Simulation summary

r²SCAN gives monoclinic Am(CN2)Cl in P21/m a local magnetic moment on Am of 5.62 Bohr magnetons.
r²SCAN gives monoclinic Cu12Mo3O16(SO4)5 in Pm a net magnetization of 0.04 μB per atom.
r2SCAN+rVV10 gives orthorhombic Cs5Nb2S4Br9 in Immm an average net Bader charge per Cs atom of 0.84 e, an average net Bader charge per Nb atom of 1.79 e, an average net Bader charge per S atom of -0.40 e and an average net Bader charge per Br atom of -0.69 e.
r2SCAN+rVV10 predicts that orthorhombic LiHgI3 in Cmc21 has a C44 of 2.2 GPa, a C55 of 7.7 GPa and a C66 of 7.7 GPa.